| Formula | Space group | Case | Method | Remark | Surface energy σ [J/m²] |
|---|---|---|---|---|---|
| ordered Cd0.5Zn0.5Se | R3m, no. 160 | (11-20)-oriented surface, 10.3 Å slab | Stillinger-Weber (force field) | - | 0.82 |
| Sr3Zn3Ga | P-1, no. 2 | (001)-oriented surface, 14.6 Å slab | rev-vdW-DF2 | doubtful: it includes the strain energy of another functional's geometry | 0.78 |
| ordered Ba0.5Sr0.5 | Fd-3m, no. 227 | (311)-oriented surface, 11.5 Å slab | MACE-MPA-0 (machine-learned potential) | - | 0.30 |
| PdCu2 | I4/mmm, no. 139 | (001)-oriented surface, 8.9 Å slab | PET-OMAD-S (machine-learned potential) | - | 1.93 |
| ordered PbS0.25Se0.75 | P2_1/m, no. 11 | (001)-oriented surface, 12.1 Å slab | DFT-HSE06 | - | 0.13 |
| PtPdIn | C2/m, no. 12 | (010)-oriented surface, 8.2 Å slab | r²SCAN+SOC | doubtful: it includes the strain energy of another functional's geometry | 1.45 |
| HfV3C4 | R-3m | (11-20) surface, 6.0 Å film | MACE-MPA-0 (machine-learned potential) | - | 2.36 |
| PdPtSb2 | P-3m1, no. 164 | (10-10)-oriented surface, 7.1 Å slab | rev-vdW-DF2 | doubtful: it includes the strain energy of another functional's geometry | 0.85 |